Simulation summary

ωB97M-V//r2SCAN+rVV10 predicts that the ligand transfer F* + GeCl4 → Cl* + GeFCl3, which hands Cl to a top Si atom (originally bonded to 3 O and 1 F) on amorphous SiO2 film surface carrying 4.1 fluorine atoms per nm² (in-plane supercell area: 1.45 nm2) (remark: r2SCAN+rVV10 missed its lab check on barriers; one patch of a glass that a learned potential made; the surface is metastable, as it has a lower form) has an activation barrier (from the adsorbed state) of 2.14 eV, a transition-state energy (relative to the separated reactants) of 1.55 eV, a reverse barrier (from the adsorbed products) of 1.11 eV and an overall barrier (largest rise from any state to a later one, desorption included) of 2.14 eV.